| Crystal | Symmetry | Case | Method | Unscreened plasma frequency (r2SCAN, spin-orbit corrected where applicable) [eV] |
|---|---|---|---|---|
| tetragonal W<sub>3</sub>Ge<sub>4</sub> | I4/mmm | - | the bands' velocities (r2SCAN, with PBEsol's spin-orbit correction) | 1.90 |
| tetragonal CuTa<sub>3</sub> | P4/mmm | spin-orbit: if heavy | the bands' velocities (r2SCAN, with PBEsol's spin-orbit correction) | 4.54 |
| C40 tantalum disilicide | P6<sub>4</sub>22 | - | the bands' velocities (r2SCAN, with PBEsol's spin-orbit correction) | 3.63 |
| orthorhombic Pt<sub>2</sub>Y<sub>3</sub>Ca | Pmc2<sub>1</sub> | - | the bands' velocities (r2SCAN, with PBEsol's spin-orbit correction) | 1.73 |
| tetragonal La<sub>4</sub>SrTe<sub>5</sub> | I4/m | spin-orbit: if heavy | the bands' velocities (r2SCAN, with PBEsol's spin-orbit correction) | 3.90 |
| Nb2SnC MAX phase | P63/mmc | - | the bands' velocities (r2SCAN, with PBEsol's spin-orbit correction) | 5.44 |